- Mo(110) with a (2×1) overlayer of 0.5 ML O in threefold hollow sites, reaction Ru(EtCp)2 → C14H17Ru* + H* (by C-H scission, on the surface's metal atoms; Ru(EtCp)2 = bis(ethylcyclopentadienyl)ruthenium) at a full inhibitor layer of (dimethylamino)trimethylsilane (bound by SiMe3(NMe2) → SiC3H9* + C2H6N*; 1.1 per nm²), 1.82 nm² cell: rev-vdW-DF2//r2SCAN+rVV10 (remark: not checked against measurements; the inhibitors move aside, over an unknown barrier) reaction energy from the separated reactants to the adsorbed products 0.27 eV